Si–N bond cleavage in SiF3-NHSi(CH3)3 (a cluster model of SiCN) by HF2⁻ in aqueous solution (3 additional explicit H₂O, etchant at 1 mol L⁻¹, associative reaction path) was studied in PBE0-D3(BJ)/SMD//B3LYP-D4 (remark: this method missed its lab check), where its ΔG(TS4) vs. separated reactants (Si-N breaks, H transfer, 25 °C) equals -4.1 kJ mol⁻¹ and its product-complex free energy at 25 °C, referenced to the free reactants equals -70.7 kJ mol⁻¹.
Within HSE06 + a hydrogenic model with r2SCAN's band mass, the gold interstitial (Au_{i}) in B1 lead monosulfide (remark: a lower state may be missing; spin-orbit coupling matters here, and is left out; less sure for a partly filled d or f shell; this method missed its lab check) is found to have an ε(+/0) − Ev of 0.80 eV and an Ec − ε(+/0) of 0.00 eV.
A free-standing 0.43 nm diameter [111] nanowire of hafnium(III) nitride (space group Fm-3m) (Hf5N5 per period, 10 atoms in total) was studied in RPBE on rescaled r2SCAN geometries, where its largest local magnetic moment on any atom equals 0.19 μ_B, its minimum atomic magnetic moment m_min (negative when opposite to the largest moment) equals -0.03 μ_B and its summed site magnetic moments Σm_i per 10-atom cell equals 0.61 μ_B.
SiH2(OH)–GeH3 + H2O (aqueous Si–Ge cleavage assisted by H3PO4, SiGe cluster model) (extra explicit H2O: 3, etchant: 1 mol/L, pathway: direct, no adduct) was studied in PBE0-D3(BJ)/SMD//B3LYP-D4 (remark: this method missed its lab check; ωB97M-V's barriers for Ge and SiGe are far above those from measured etch rates), where its Δ‡G at 25 °C (greatest increase from the reactants or any preceding local minimum) equals 97.0 kJ mol⁻¹ and its log10 of the per-bond transition state theory rate in s⁻¹ at 25 °C in 1 M etchant equals -4.2.
Within r2SCAN+rVV10, the etch step CH3Cl(g) → CH3 (on 1 Ru) + Cl (on 1 Ru) (CH3Cl breaking its C-Cl bond) on clean (110) surface of RuO2 (periodic surface cell, 1.18 nm² in area) (remark: r2SCAN+rVV10's magnetism here may be an artefact) is found to have an interatomic Cl-C distance in the activated complex (bond cleaved by the reaction) of 2.29 angstrom and a lower bound on the imaginary frequency of the first-order saddle point of 230 cm^-1.
Within DFT (PBEsol), the band of the skeletal bend at C bonded to O and Ru (mixed with the skeletal bend at Ru bonded to six C and O; the highest in wavenumber of 3 such; one mode per cell) at the reacting site after the step Ru(dmbd)(CO)3 → Ru(dmbd)(CO)2* + CO (dmbd = 2,3-dimethylbutadiene) on hydroxylated α-Al2O3(0001) (15.3 bridging OH/nm²) (computational cell 1.4 nm² in area) (remark: not checked against measurements; the product may have lower forms) is found to have an IR intensity per cell from the dynamic dipole normal to the surface of 10 km/mol.
Within harmonic transition-state theory on RPBE//rev-vdW-DF2, the reaction Ni(CO)4* → Ni(CO)3* + CO* on Si-terminated NiSi2(111) precovered with 5.2 CH3 per nm² (slab area 1.15 × 10⁻¹⁴ cm² per cell) (remark: any barrier to entering the layer is left out; may be too fast, as any rise to the separated fragments isn't counted) is found to have a common logarithm of the reaction probability per surface collision from the gas phase at 300 °C, layer blocking not included of -21.8.
Within HSE06//r2SCAN+rVV10, the reaction HCl(g) → Cl(surface) + 1/2 H2(g) on Cl-covered GaN(10-10) at a coverage of 2.0 Cl atoms/nm², starting from the clean surface (periodic surface cell, 0.99 nm² in area) (remark: not checked against measurements) is found to have a ΔEr averaged over coverage from 0 to this value of -0.46 eV.